Relaxed structures from a DFT study of Ag on Ge's site at the 90° Shockley partial in Ge (Fd-3m)

They can include metastable forms and reference structures, such as a clean host or a free molecule. Learned potentials proposed many of the starting structures, and made any amorphous part.

The defect in the dipole's cell (AgGe575, charge -1), relaxed in r2SCAN:
576
Lattice="19.6666 -19.7399 -0.006 21.9507 19.7399 -0.0039 0 0 16.0607" pbc="T T T"
Ge 17.175 -13.561 0.042
Ge 24.1 -13.562 0.041
Ge 19.489 -12.74 0.035
Ge 26.368 -12.697 0.034
Ge 12.452 -10.28 0.032
Ge 19.461 -10.277 -0.005
Ge 14.792 -9.446 -0.003
Ge 10.131 -6.035 0.049
Ge 32.064 6.044 0.041
Ge 34.396 6.954 0.043
Ge 27.412 9.465 -0.005
Ge 29.752 10.298 0.029
Ge 15.824 12.702 0.02
Ge 22.706 12.748 0.033
Ge 18.091 13.569 0.032
Ge 25.017 13.574 0.043
Ge 21.928 -16.856 0.094
Ge 17.269 -16.024 0.079
Ge 7.798 -6.939 0.052
Ge 10.12 -3.513 0.071
Ge 33.137 -3.039 0.099
Ge 5.269 -2.866 0.11
Ge 36.908 2.877 0.085
Ge 9.039 3.026 0.118
Ge 32.041 3.518 0.058
Ge 4.532 3.726 0.1
Ge 17.986 16.023 0.082
Ge 24.912 16.034 0.086
Ge 20.255 16.866 0.087
Ge 39.573 -0.416 0.157
Ge 2.572 0.423 0.191
Ge 37.193 0.408 0.2
Ge 4.93 -0.407 0.263
Ge 32.626 -0.659 0.478
Ge 9.488 0.649 0.551
Ge 30.257 -0.654 1.453
Ge 11.866 0.665 1.496
Ge 16.458 -0.416 1.769
Ge 18.821 0.411 1.833
Ge 25.711 0.431 1.819
Ge 29.777 -10.235 1.947
Ge 25.23 -6.993 1.95
Ge 27.529 -6.189 1.928
Ge 27.587 -3.75 1.888
Ge 20.78 -3.701 1.912
Ge 13.735 -3.626 1.901
Ge 29.9 -3.048 1.863
Ge 16.141 -2.864 1.897
Ge 23.111 -2.86 1.904
Ge 23.373 -0.404 1.862
Ge 19.108 2.863 1.894
Ge 26.067 2.88 1.911
Ge 12.309 3.046 1.868
Ge 14.624 3.749 1.884
Ge 21.441 3.706 1.905
Ge 28.458 3.681 1.918
Ge 14.68 6.188 1.925
Ge 21.547 6.169 1.945
Ge 16.981 6.994 1.944
Ge 10.12 7.093 1.945
Ge 20.657 -13.563 2.048
Ge 15.988 -12.745 2.044
Ge 22.951 -12.734 2.042
Ge 15.969 -10.271 2.009
Ge 22.916 -10.278 1.998
Ge 18.299 -9.455 1.997
Ge 11.287 -9.415 2.04
Ge 25.207 -9.437 1.988
Ge 32.097 -7.129 1.96
Ge 18.336 -6.989 1.957
Ge 11.305 -6.906 2.044
Ge 34.355 -6.25 2.036
Ge 20.666 -6.164 1.95
Ge 13.665 -6.111 1.96
Ge 28.531 6.154 1.976
Ge 30.898 6.93 2.036
Ge 23.876 6.998 1.954
Ge 16.997 9.441 1.981
Ge 30.918 9.438 2.038
Ge 23.907 9.465 1.995
Ge 12.44 10.206 1.962
Ge 19.288 10.284 1.994
Ge 26.235 10.289 2.007
Ge 19.245 12.741 2.034
Ge 26.208 12.761 2.044
Ge 21.538 13.573 2.044
Ge 18.465 -16.848 2.093
Ge 20.759 -16.02 2.091
Ge 13.662 -13.586 2.057
Ge 6.584 -6.139 2.065
Ge 34.292 -3.817 2.084
Ge 6.503 -3.665 2.104
Ge 36.511 -2.887 2.097
Ge 8.825 -2.765 2.118
Ge 33.363 2.777 2.087
Ge 5.684 2.895 2.117
Ge 35.683 3.677 2.084
Ge 7.907 3.82 2.114
Ge 7.849 6.251 2.053
Ge 21.427 16.031 2.087
Ge 23.717 16.862 2.098
Ge 1.444 -0.416 2.184
Ge 40.703 0.425 2.16
Ge 36.121 -0.436 2.255
Ge 6.044 0.444 2.294
Ge 33.732 0.323 2.398
Ge 8.426 -0.324 2.485
Ge 12.938 -0.311 3.58
Ge 29.267 0.312 3.566
Ge 26.872 -0.414 3.772
Ge 15.341 0.422 3.756
Ge 28.631 -7.029 3.939
Ge 30.946 -6.326 3.936
Ge 30.944 -3.922 3.9
Ge 17.287 -3.699 3.914
Ge 24.225 -3.688 3.915
Ge 19.647 -2.875 3.916
Ge 26.543 -2.864 3.889
Ge 12.565 -2.759 3.901
Ge 19.922 -0.419 3.861
Ge 22.265 0.43 3.87
Ge 29.634 2.77 3.892
Ge 15.677 2.867 3.883
Ge 22.563 2.885 3.918
Ge 17.996 3.691 3.907
Ge 24.92 3.716 3.92
Ge 11.258 3.927 3.902
Ge 18.095 6.151 3.947
Ge 11.263 6.328 3.94
Ge 13.582 7.019 3.944
Ge 19.493 -12.736 4.05
Ge 26.37 -12.691 4.048
Ge 12.453 -10.278 4.046
Ge 19.463 -10.274 4.01
Ge 26.34 -10.258 4
Ge 14.793 -9.446 4.012
Ge 21.774 -9.446 4.001
Ge 28.63 -9.447 3.955
Ge 14.827 -6.962 3.972
Ge 21.809 -6.986 3.962
Ge 17.181 -6.165 3.96
Ge 24.12 -6.148 3.952
Ge 25.026 6.183 3.964
Ge 20.405 6.992 3.958
Ge 27.373 7.003 3.979
Ge 13.585 9.434 3.968
Ge 20.433 9.454 3.997
Ge 27.406 9.481 4.019
Ge 15.87 10.259 3.997
Ge 22.743 10.284 4.008
Ge 29.75 10.302 4.044
Ge 15.836 12.693 4.04
Ge 22.706 12.748 4.046
Ge 21.929 -16.854 4.107
Ge 17.28 -16.018 4.095
Ge 17.18 -13.557 4.057
Ge 24.102 -13.559 4.055
Ge 7.798 -6.935 4.068
Ge 10.131 -6.033 4.064
Ge 10.121 -3.512 4.087
Ge 33.167 -3.024 4.105
Ge 5.269 -2.865 4.124
Ge 36.923 2.88 4.102
Ge 9.038 3.025 4.134
Ge 32.076 3.527 4.063
Ge 4.533 3.728 4.113
Ge 32.071 6.052 4.052
Ge 34.403 6.957 4.057
Ge 18.101 13.567 4.05
Ge 25.016 13.575 4.056
Ge 17.999 16.021 4.097
Ge 24.911 16.035 4.099
Ge 20.267 16.867 4.105
Ge 39.609 -0.412 4.184
Ge 2.57 0.424 4.198
Ge 37.252 0.417 4.232
Ge 4.928 -0.406 4.274
Ge 32.711 -0.642 4.499
Ge 9.485 0.648 4.566
Ge 30.348 -0.655 5.488
Ge 11.863 0.663 5.511
Ge 16.458 -0.416 5.796
Ge 25.767 0.426 5.808
Ge 27.536 -6.182 5.944
Ge 20.786 -3.698 5.927
Ge 27.598 -3.741 5.905
Ge 13.735 -3.626 5.919
Ge 29.912 -3.036 5.892
Ge 16.141 -2.864 5.917
Ge 23.119 -2.857 5.92
Ge 23.409 -0.403 5.86
Ge 18.821 0.412 5.868
Ge 19.104 2.865 5.917
Ge 26.079 2.878 5.916
Ge 12.308 3.043 5.885
Ge 14.624 3.743 5.901
Ge 21.437 3.708 5.931
Ge 28.48 3.65 5.911
Ge 14.683 6.18 5.945
Ge 15.972 -10.267 6.024
Ge 22.92 -10.273 6.013
Ge 29.776 -10.228 5.96
Ge 18.303 -9.451 6.012
Ge 25.211 -9.432 6.003
Ge 32.085 -7.09 5.956
Ge 18.34 -6.986 5.972
Ge 25.235 -6.986 5.965
Ge 34.359 -6.252 6.045
Ge 20.671 -6.16 5.966
Ge 13.666 -6.11 5.976
Ge 28.541 6.137 5.97
Ge 21.543 6.171 5.966
Ge 30.902 6.931 6.047
Ge 16.982 6.989 5.96
Ge 23.872 7.001 5.977
Ge 10.12 7.098 5.958
Ge 17.002 9.434 5.997
Ge 23.904 9.468 6.014
Ge 12.433 10.234 5.965
Ge 19.291 10.282 6.01
Ge 26.228 10.303 6.025
Ge 18.476 -16.844 6.11
Ge 20.767 -16.015 6.107
Ge 13.668 -13.581 6.072
Ge 20.662 -13.559 6.063
Ge 15.994 -12.741 6.059
Ge 22.955 -12.729 6.057
Ge 11.288 -9.415 6.054
Ge 11.305 -6.905 6.059
Ge 6.582 -6.136 6.08
Ge 34.301 -3.821 6.096
Ge 6.502 -3.662 6.119
Ge 36.519 -2.886 6.107
Ge 8.823 -2.764 6.133
Ge 33.378 2.782 6.104
Ge 5.681 2.897 6.133
Ge 35.696 3.683 6.098
Ge 7.906 3.823 6.129
Ge 7.849 6.254 6.067
Ge 30.918 9.44 6.051
Ge 19.251 12.738 6.051
Ge 26.204 12.771 6.062
Ge 21.543 13.572 6.061
Ge 21.433 16.029 6.104
Ge 23.723 16.861 6.116
Ge 1.465 -0.415 6.202
Ge 40.737 0.432 6.18
Ge 36.158 -0.431 6.268
Ge 6.038 0.445 6.309
Ge 33.779 0.334 6.426
Ge 8.422 -0.323 6.501
Ge 12.931 -0.312 7.596
Ge 29.297 0.34 7.563
Ge 26.907 -0.41 7.783
Ge 15.33 0.421 7.773
Ge 30.958 -3.911 7.932
Ge 17.297 -3.695 7.931
Ge 24.238 -3.681 7.931
Ge 19.662 -2.872 7.936
Ge 26.559 -2.859 7.91
Ge 12.561 -2.76 7.917
Ge 19.962 -0.419 7.881
Ge 22.331 0.423 7.895
Ge 29.649 2.79 7.91
Ge 15.674 2.865 7.902
Ge 22.58 2.881 7.933
Ge 17.992 3.695 7.926
Ge 24.94 3.703 7.938
Ge 11.257 3.929 7.916
Ge 19.468 -10.27 8.025
Ge 26.342 -10.254 8.016
Ge 14.797 -9.442 8.027
Ge 21.779 -9.442 8.016
Ge 28.632 -9.442 7.97
Ge 14.831 -6.958 7.988
Ge 21.815 -6.981 7.978
Ge 28.636 -7.023 7.956
Ge 30.95 -6.317 7.955
Ge 17.187 -6.161 7.976
Ge 24.127 -6.142 7.97
Ge 18.093 6.154 7.966
Ge 25.034 6.174 7.978
Ge 11.262 6.33 7.954
Ge 13.578 7.03 7.952
Ge 20.403 6.995 7.977
Ge 27.38 6.995 7.978
Ge 13.578 9.449 7.973
Ge 20.433 9.456 8.015
Ge 27.409 9.477 8.022
Ge 15.87 10.254 8.007
Ge 22.742 10.288 8.026
Ge 15.836 12.686 8.05
Ge 21.929 -16.853 8.126
Ge 17.288 -16.013 8.11
Ge 17.186 -13.552 8.072
Ge 24.103 -13.557 8.072
Ge 19.498 -12.732 8.065
Ge 26.371 -12.689 8.064
Ge 12.457 -10.272 8.06
Ge 7.797 -6.934 8.082
Ge 10.13 -6.033 8.078
Ge 10.118 -3.512 8.102
Ge 33.187 -3.024 8.115
Ge 5.269 -2.864 8.142
Ge 36.934 2.884 8.117
Ge 9.037 3.027 8.149
Ge 32.09 3.541 8.076
Ge 4.534 3.73 8.13
Ge 32.076 6.062 8.065
Ge 34.409 6.964 8.071
Ge 29.751 10.303 8.056
Ge 22.706 12.75 8.066
Ge 18.101 13.564 8.063
Ge 25.016 13.578 8.077
Ge 17.999 16.017 8.111
Ge 24.911 16.037 8.119
Ge 20.268 16.865 8.119
Ge 39.634 -0.411 8.193
Ge 2.571 0.425 8.223
Ge 37.29 0.424 8.24
Ge 4.929 -0.405 8.295
Ge 32.74 -0.638 8.493
Ge 9.482 0.65 8.581
Ge 30.383 -0.639 9.475
Ge 11.86 0.665 9.526
Ge 16.458 -0.416 9.803
Ge 20.805 -3.694 9.947
Ge 27.616 -3.733 9.926
Ge 13.735 -3.625 9.932
Ge 29.931 -3.019 9.931
Ge 16.141 -2.863 9.93
Ge 23.148 -2.854 9.948
Ge 23.484 -0.405 9.901
Ge 18.821 0.412 9.869
Ge 25.888 0.411 9.875
Ge 19.108 2.865 9.928
Ge 26.103 2.875 9.94
Ge 12.306 3.045 9.899
Ge 21.442 3.708 9.942
Ge 28.486 3.678 9.924
Ge 14.62 3.75 9.914
Ge 15.977 -10.262 10.039
Ge 22.922 -10.272 10.029
Ge 29.775 -10.227 9.976
Ge 18.307 -9.447 10.028
Ge 25.213 -9.429 10.02
Ge 32.08 -7.092 9.976
Ge 18.347 -6.982 9.988
Ge 25.241 -6.982 9.982
Ge 20.68 -6.156 9.983
Ge 27.542 -6.176 9.962
Ge 13.667 -6.109 9.99
Ge 14.678 6.189 9.955
Ge 21.547 6.171 9.978
Ge 28.543 6.158 9.979
Ge 16.979 6.995 9.977
Ge 23.877 6.999 9.989
Ge 10.119 7.099 9.973
Ge 16.997 9.441 10.016
Ge 23.907 9.466 10.027
Ge 12.431 10.234 9.978
Ge 19.288 10.285 10.026
Ge 26.235 10.289 10.04
Ge 18.47 -16.845 10.13
Ge 20.763 -16.017 10.125
Ge 13.675 -13.571 10.087
Ge 20.66 -13.559 10.08
Ge 15.999 -12.735 10.074
Ge 22.954 -12.729 10.073
Ge 11.291 -9.41 10.069
Ge 11.306 -6.902 10.073
Ge 34.359 -6.268 10.054
Ge 6.584 -6.139 10.096
Ge 34.297 -3.845 10.107
Ge 6.502 -3.665 10.136
Ge 36.513 -2.899 10.119
Ge 8.823 -2.765 10.149
Ge 33.394 2.799 10.112
Ge 5.683 2.897 10.149
Ge 35.707 3.695 10.111
Ge 7.907 3.824 10.144
Ge 7.848 6.255 10.083
Ge 30.906 6.942 10.06
Ge 30.92 9.447 10.064
Ge 19.246 12.74 10.068
Ge 26.208 12.762 10.077
Ge 21.538 13.574 10.078
Ge 21.428 16.031 10.123
Ge 23.719 16.863 10.134
Ge 1.456 -0.414 10.227
Ge 40.72 0.429 10.211
Ge 36.196 -0.439 10.258
Ge 6.041 0.446 10.327
Ge 33.848 0.359 10.391
Ge 8.423 -0.324 10.517
Ge 12.933 -0.311 11.608
Ge 29.568 0.411 11.598
Ge 15.334 0.423 11.783
Ge 17.295 -3.695 11.943
Ge 19.658 -2.872 11.944
Ge 12.562 -2.759 11.931
Ge 19.948 -0.418 11.879
Ge 27.093 -0.434 11.858
Ge 22.307 0.426 11.884
Ge 15.674 2.869 11.912
Ge 22.581 2.882 11.943
Ge 29.694 2.855 11.913
Ge 17.993 3.695 11.937
Ge 24.943 3.706 11.95
Ge 11.257 3.93 11.931
Ge 19.467 -10.271 12.041
Ge 26.341 -10.255 12.032
Ge 14.8 -9.438 12.042
Ge 21.779 -9.442 12.032
Ge 28.629 -9.44 11.986
Ge 14.832 -6.956 12.002
Ge 21.822 -6.98 11.995
Ge 28.634 -7.021 11.979
Ge 30.941 -6.297 11.967
Ge 17.187 -6.16 11.989
Ge 24.137 -6.14 11.99
Ge 30.915 -3.891 12.01
Ge 24.273 -3.678 11.957
Ge 26.615 -2.869 11.96
Ge 18.094 6.154 11.979
Ge 25.035 6.175 11.99
Ge 11.261 6.331 11.968
Ge 13.577 7.03 11.967
Ge 20.404 6.994 11.99
Ge 27.386 6.984 12.003
Ge 13.577 9.448 11.986
Ge 20.432 9.456 12.029
Ge 27.412 9.467 12.043
Ge 15.866 10.263 12.028
Ge 22.743 10.286 12.039
Ge 21.93 -16.853 12.142
Ge 17.274 -16.02 12.13
Ge 17.18 -13.556 12.089
Ge 24.103 -13.558 12.087
Ge 19.493 -12.735 12.082
Ge 26.37 -12.689 12.079
Ge 12.461 -10.264 12.076
Ge 7.798 -6.937 12.098
Ge 10.131 -6.034 12.094
Ge 10.12 -3.512 12.117
Ge 33.161 -3.032 12.099
Ge 36.914 2.879 12.141
Ge 32.112 3.577 12.085
Ge 4.534 3.729 12.146
Ge 32.089 6.086 12.076
Ge 34.417 6.976 12.086
Ge 29.753 10.299 12.075
Ge 15.826 12.697 12.075
Ge 22.706 12.748 12.079
Ge 18.093 13.566 12.08
Ge 25.017 13.573 12.09
Ge 17.991 16.019 12.128
Ge 24.911 16.034 12.133
Ge 20.259 16.866 12.138
Ge 5.269 -2.865 12.157
Ge 39.599 -0.414 12.226
Ge 2.573 0.425 12.24
Ge 9.037 3.027 12.164
Ge 32.676 -0.642 12.31
Ge 4.93 -0.406 12.31
Ge 37.234 0.414 12.279
Ge 9.484 0.649 12.596
Ge 11.863 0.665 13.54
Ag 30.574 -0.476 13.705
Ge 16.458 -0.415 13.815
Ge 25.818 0.407 13.828
Ge 13.735 -3.626 13.947
Ge 16.141 -2.863 13.943
Ge 23.13 -2.858 13.947
Ge 23.44 -0.406 13.873
Ge 18.822 0.412 13.879
Ge 19.108 2.865 13.94
Ge 26.103 2.864 13.942
Ge 12.307 3.046 13.913
Ge 14.622 3.75 13.928
Ge 22.917 -10.279 14.045
Ge 29.773 -10.229 13.989
Ge 18.301 -9.453 14.043
Ge 25.207 -9.437 14.037
Ge 32.072 -7.097 13.982
Ge 18.342 -6.987 14.002
Ge 25.241 -6.994 14.003
Ge 20.673 -6.161 13.994
Ge 27.536 -6.178 13.988
Ge 13.666 -6.11 14.005
Ge 20.793 -3.698 13.953
Ge 27.685 -3.746 13.974
Ge 29.959 -2.919 14.027
Ge 28.505 3.642 13.961
Ge 21.442 3.707 13.952
Ge 28.548 6.127 14.003
Ge 14.679 6.189 13.97
Ge 21.547 6.17 13.992
Ge 16.98 6.994 13.991
Ge 23.877 6.999 14.002
Ge 10.119 7.098 13.988
Ge 16.997 9.44 14.03
Ge 23.907 9.465 14.041
Ge 12.431 10.231 13.99
Ge 19.287 10.285 14.04
Ge 18.468 -16.848 14.144
Ge 20.761 -16.019 14.14
Ge 13.658 -13.586 14.105
Ge 20.657 -13.563 14.095
Ge 15.986 -12.745 14.09
Ge 22.951 -12.734 14.088
Ge 15.97 -10.27 14.055
Ge 11.289 -9.414 14.086
Ge 11.305 -6.905 14.089
Ge 34.337 -6.239 14.075
Ge 6.584 -6.139 14.111
Ge 34.268 -3.804 14.124
Ge 36.496 -2.895 14.136
Ge 33.336 2.778 14.14
Ge 35.667 3.674 14.132
Ge 7.848 6.253 14.098
Ge 30.905 6.93 14.081
Ge 30.92 9.438 14.083
Ge 26.235 10.289 14.054
Ge 19.245 12.741 14.082
Ge 26.208 12.761 14.092
Ge 21.538 13.572 14.092
Ge 21.427 16.029 14.136
Ge 23.718 16.86 14.148
Ge 6.503 -3.665 14.15
Ge 8.824 -2.765 14.164
Ge 1.454 -0.417 14.239
Ge 40.719 0.428 14.223
Ge 5.683 2.896 14.164
Ge 7.907 3.822 14.16
Ge 36.054 -0.455 14.274
Ge 6.043 0.445 14.342
Ge 33.603 0.306 14.396
Ge 8.425 -0.324 14.532
Ge 12.934 -0.311 15.623
Ge 29.153 0.325 15.604
Ge 15.335 0.423 15.798
Ge 26.539 -2.868 15.932
Ge 12.563 -2.76 15.946
Ge 19.947 -0.419 15.891
Ge 26.821 -0.411 15.879
Ge 22.305 0.424 15.891
Ge 15.675 2.868 15.927
Ge 11.258 3.93 15.947
Ge 26.337 -10.265 16.048
Ge 28.626 -9.457 16.004
Ge 21.772 -9.45 16.046
Ge 14.828 -6.962 16.017
Ge 21.807 -6.989 16.009
Ge 28.633 -7.043 15.991
Ge 30.957 -6.381 16.012
Ge 17.183 -6.164 16.003
Ge 24.115 -6.151 15.999
Ge 30.94 -4 15.962
Ge 17.292 -3.697 15.956
Ge 24.228 -3.693 15.963
Ge 19.655 -2.874 15.956
Ge 29.594 2.748 15.998
Ge 22.579 2.88 15.954
Ge 17.994 3.693 15.951
Ge 24.941 3.704 15.953
Ge 18.094 6.152 15.993
Ge 25.035 6.173 16.003
Ge 11.262 6.331 15.983
Ge 13.579 7.03 15.982
Ge 20.405 6.994 16.003
Ge 27.386 6.982 16.016
Ge 13.577 9.449 16.001
Ge 20.432 9.455 16.042
Ge 15.865 10.266 16.04
Ge 22.743 10.286 16.053
